r2SCAN meta-GGA predicts that the (20-21) surface of Ca$_{3}$Ni$_{2}$In$_{3}$ [P-62m] (no spin) has a specific surface energy of 0.8 J m-2.

r2SCAN+rVV10 predicts that the (010) surface of SrGeSe$_{2}$ [P2$_{1}$/c] has a specific surface energy of 0.4 J m-2.

r2SCAN+U gives CuV(PO4)2 [P21/m] an E$_{f}$ of -2.2 eV per atom.

r2SCAN meta-GGA gives an isolated B impurity in Ti$_{3}$GeN$_{2}$ [P6$_{3}$/mmc] a heat of solution of boron on the nitrogen sublattice of -0.07 eV, a solution energy of B on the N site at saturation of 0.90 eV and a change in supercell volume on replacing one nitrogen atom with boron of 4.5 Å³.

r2SCAN meta-GGA predicts that the (100) surface of HgAl$_{2}$S$_{4}$ [I-4] has an ionization energy of 6.7 eV.

the study of a defect (r2SCAN, against HSE06's band edges) gives Co$_\text{i}$ in ZnBeSi$_{2}$N$_{4}$ [I-4] a defect formation energy for a midgap Fermi level, minimized over the allowed atomic chemical potentials of 3.90 eV and a ΔE$_{f}$ of the interstitial (E$_{F}$ at mid-gap, μ of the pure element) of 3.90 eV.

optB86b-vdW gives AsSe$_{2}$ [C2] a magnetization M of 0.0 μB/atom.

r2SCAN meta-GGA predicts that Sc$_{2}$CuAl$_{3}$ [P6$_{3}$/mmc] has a ρ of 3.81 g cm⁻³, a decomposition energy (negative if stable) of 6 meV atom⁻¹, an atomisation energy per atom of 4.30 eV per atom and a density of states at the Fermi level of 0.66 per eV per atom.

r2SCANh predicts that TaCr$_{11}$Si$_{24}$ [F222] has a magnetization M of 0.0 μB/atom.

HSE06 hybrid DFT predicts that MgInGaTe$_{4}$ [I-4] has a magnetization M of 0.0 μB/atom.

r2SCAN meta-GGA gives Zn$_{24}$V$_{15}$O$_{60}$(AsO$_{4}$) [Cm] a volume of 11 Å^3/atom.

r2SCAN+rVV10 predicts that the (010) surface of Ga$_{2}$TeS$_{2}$ [Cc] has a specific surface energy of 0.6 J m-2.

r2SCAN meta-GGA predicts that CaLaCrVO$_{6}$ [Pc] has a shear elastic modulus of 98 GPa and a Young's modulus of elasticity of 250 GPa.

r2SCAN meta-GGA gives Y$_{2}$Ir$_{2}$Si [C2/c] a calculated band gap of 0.0 eV.

r2SCAN meta-GGA predicts that the (112) surface of Ag$_{2}$MgGeO$_{4}$ [I-4] has a specific surface energy of 0.9 J m-2.

r2SCAN meta-GGA gives the (1-10) surface of La$_{12}$Ga$_{20}$O$_{47}$Se [P1] a specific surface energy of 1.2 J m-2.

r2SCAN meta-GGA gives Ni$_{4}$Os$_{3}$ [I4/mmm] a shear elastic modulus of 154 GPa and a Young's modulus of elasticity of 391 GPa.

HSE06 hybrid DFT predicts that LiSr$_{2}$Nb$_{3}$O$_{10}$ [I-4m2] has a calculated min. direct gap of 3.42 eV.

r2SCAN meta-GGA gives InGaS$_{3}$ [P6$_{1}$] a ρ of 3.89 g cm⁻³, a decomposition energy (negative if stable) of -9 meV atom⁻¹ and an atomisation energy per atom of 3.60 eV per atom.

r2SCAN meta-GGA predicts that the (110) surface of Ti$_{4}$Co$_{4}$Ge$_{7}$ [I4/mmm] (no spin) has a specific surface energy of 1.7 J m-2.

HSE06 hybrid DFT gives sulvanite-type Cu$_{3}$TaTe$_{4}$ a calculated min. direct gap of 1.29 eV and a calculated E$_{g}$ (with SOC) of 0.53 eV.

r2SCAN meta-GGA predicts that EuLu$_{2}$O$_{4}$ [Pnma] has an E$_{f}$ of -3.6 eV per atom.

r2SCAN meta-GGA predicts that Mg$_{2}$RhIn$_{5}$ [Cmcm] has a ρ of 6.84 g cm⁻³, a decomposition energy (negative if stable) of 47 meV atom⁻¹, an atomisation energy per atom of 2.83 eV per atom and a density of states at the Fermi level of 0.35 per eV per atom.

r2SCAN (on a learned potential's structures, which DFT didn't relax again where its forces were small, with any size correction from that potential's own relaxations) predicts that Ba2Sc2O5 [Ima2] (ion: H, by: interstitial, directions: 3) (remark: here with no correction for the supercell's size) has an activation barrier for interstitial hydrogen migration in three dimensions of 1.178 eV.

r2SCAN meta-GGA predicts that Y2WO6 [P212121] has a magnetization M of 0.0 μB/atom.

r2SCAN meta-GGA predicts that LiNiSb [F-43m] has a volume of 17 Å^3/atom.

r2SCAN meta-GGA predicts that Sr$_{2}$Bi$_{2}$Te$_{5}$ [P-3m1] has a calculated min. direct gap of 1.01 eV.

band alignment in G0W0 (on r2SCAN's bands) predicts that the (010) surface of MgAl$_{2}$SiN$_{4}$ [Pmn2$_{1}$] (remark: about 0.6 eV less on a face of like energy) has an IP (G0W0, most stable surface) of 7.31 eV and an EA (G0W0) of 0.87 eV.

r2SCAN+rVV10 predicts that V3Si2O8 [Cmce] has an E$_{f}$ of -2.8 eV per atom.

r2SCAN+rVV10 gives the (001) surface of orthorhombic Ba2SiO4 [Pnma] a depth of the conduction band minimum below the vacuum level in semilocal DFT of -1.08 eV and a semilocal IP of 4.33 eV.

r2SCAN meta-GGA predicts that Va$_\text{Zn}^{×}$ in YPt$_{2}$Zn$_{3}$ [P6/mmm] (Zn-rich) has an energy of formation of 1.4 eV.

r2SCAN meta-GGA predicts that the (211) surface of full-Heusler Co$_{2}$FeGe has a specific surface energy of 2.3 J m-2.